First-principles data

Task: estimate the r2SCAN ΔSCF on r2SCAN+rVV10 geometries result for a Cl atom (bonded to Si of the surface) of reacted MoO2Cl2 (split into ClMoO2 (on Si) and Cl (on Si)) on bare Si(111), with adatoms and rest atoms (2×2) (0.65 nm⁻² coverage) (remark: not checked against measurements; the real surface's full reconstruction is left out; other products may be lower).
Answer: ΔBE_initial(Cl 2p3/2) vs. Cl bonded to Mo in MoO2Cl2(g) -0.87 eV

Task: estimate the RPBE result for Nb segregant at the coincidence interface between Rh(111) and β-Si3N4(0001) (one solute atom per 1.56 nm², with Si3N4 strained 2% and 2% to fit a 25:3 surface-cell match at 30° rotation) (remark: the same calculation in r2SCAN missed its lab check; an idealized interface, with no sites tried inside the Si3N4; the fracture surfaces are metastable).
Answer: change in ideal work of separation per segregant atom, Rice-Wang thermodynamic model, segregant on the Rh fracture surface (negative if embrittling) 0.11 eV

Task: estimate the HSE06 on r2SCAN geometries result for an interstitial Pb impurity in hydrogenated silicon nitride dielectric (amorphous SiN:H, [H] = 20 at.%) (q = +2, midgap Fermi level, mean over the most stable site in each supercell) (remark: not checked against measurements; the glass is a bond-switching model; the guest binds to a flaw of the glass in some cells).
Answer: solution energy relative to a free lead atom -0.47 eV

Q: What does r2SCAN give for a Zn atom (bonded to 4 O; to 5 O without the defect; 3.80 Å from the defect) at an O vacancy holding one H (charge -1; as H on metal; the missing O was bonded to 1 In, 2 Ga and 1 Zn; nearest metals Ga at 1.8 Å, Ga at 2.2 Å, In at 2.5 Å, Ga at 3.0 Å and Zn at 3.2 Å) in amorphous In-Ga-Zn oxide (In:Ga:Zn = 3:2:1) (remark: not checked against measurements; a learned potential made the glass; it may ionize in a larger cell; metals trap two of the electrons, and in HSE06 such forms are almost never as stable as charge +1; includes a lasting rearrangement of the glass; without the cell's charged background, about 0.2 eV higher per unit of positive charge; with the core hole its sign may differ)?
A: The Zn 1s XPS binding energy shift (initial-state approximation) referenced to the mean of all Zn sites in the defect-free film is 0.53 eV and the initial-state Zn 1s core-level binding energy shift relative to the same atom in the defect-free structure is 0.40 eV.

Task: estimate the HSE06 result for an O vacancy with added F near the interface of SiO2 on relaxed Si0.25Ge0.75(001) (z = 0.0 Å into amorphous SiO2, with z = 0 at interface 1) (remark: one site in one model).
Answer: net spin moment of the cell at charge +1 0.00 Bohr magnetons, shortest bond length of the F atom, to Si, charge state +1 1.737 Å and IAO charge on the fluorine atom (q = +1) -0.47 e

Task: estimate the r2SCAN+rVV10 result for an isolated Hf atom adsorbed on the basal plane of single-layer 1T-HfS2 (remark: this method missed its lab check on metal adatoms; may depend on the cell and k-mesh).
Answer: adsorption energy referenced to the isolated gas-phase atom (negative if bound) -4.856 eV

Task: estimate the r2SCAN+rVV10//rev-vdW-DF2 result for AlCl3* on RuAl(100) (Al-terminated) with 13.0 F per nm² pre-adsorbed (simulation cell of 1.07 nm² in the surface plane) (remark: the same calculation in rev-vdW-DF2 missed its lab check on clean surfaces; the surface itself rearranges; the layer rearranges into a higher form than its reference, and a lower one may exist).
Answer: adsorption energy E_ads (negative = bound) -1.76 eV

Q: What does r2SCAN give for rhodium hopping between interstitial positions in Ni2Si (dinickel silicide) (Pnma) (cell setting with b < a < c)?
A: The Q_Bader(Rh), lowest-energy state is -0.59 e, the magnetic moment of Rh in the lowest-energy state is 0 Bohr magnetons, the relaxation volume in the lowest-energy state is 21.5 Å^3, the shortest Rh-Si distance in the lowest-energy state is 2.37 Å and the shortest Rh-Ni distance in the lowest-energy state is 2.65 Å.